[r2SCAN+rVV10] MgHg2S3 (#44): magnetic moment = 0.00 μ_B/atom
[r2SCAN+rVV10] VMnP (Pnma): magnetic moment = 0.00 μ_B/atom
[r2SCAN+rVV10] NaCl-type CdTe: magnetic moment = 0.00 μ_B/atom
[r2SCAN+rVV10] Na3VSe4 (#161): magnetic moment = 0.00 μ_B/atom
[r²SCAN] Cs5AgP2 (P63/mmc): magnetic moment = 0.00 μ_B/atom
[r²SCAN] LiPd (Pnma): magnetic moment = 0.00 μ_B/atom
[r²SCAN] Ba12Lu23AuO48 (#1): magnetic moment = 0.00 μ_B/atom
[r2SCAN+rVV10] K2MgTe2 (#72): magnetic moment = 0.00 μ_B/atom
[r2SCAN+rVV10] Ba4PdSe3 (#187): magnetic moment = 0.00 μ_B/atom
[r²SCAN] LuMo3 (#129): magnetic moment = 0.00 μ_B/atom
[GGA-PBEsol] Zr5In2B8 (#187): magnetic moment = 0.00 μ_B/atom
[vdW-DF-cx] 2H-SnS2 (#164): magnetic moment = 0.00 μ_B/atom